First-principles data

| Crystal | Symmetry | Functional | Result |
|---|---|---|---|
| monoclinic C8H10CdK2N2 | C2/c, #15 | r2SCAN+rVV10 | conduction-band effective mass 3.50 m₀ |
| tetragonal Ti2Ni2IrPdAl2 | P-4m2, #115 | DFT-r2SCAN | slope of ln(magnetic moment) vs. ln(volume) 2.81; bulk modulus of elasticity 189 GPa |